Q: What does DFT (LDA) give for NaAg3SnTe4 (P-43m)?
A: The computed band gap is 0.00 eV.